Simulation summary

When Na2[B(OH)4]Cl [P4/nmm, no. 129] is calculated with r²SCAN, the n(H 1s) per atom summed over filled states is 0.4, the occupied H 1s band centre relative to the VBM is -5.65 eV, the n(B 2p) per atom summed over filled states is 1.1, the occupied B 2p band centre relative to the VBM is -4.97 eV, the n(O 2p) per atom summed over filled states is 5.0 and the occupied O 2p band centre relative to the VBM is -2.88 eV.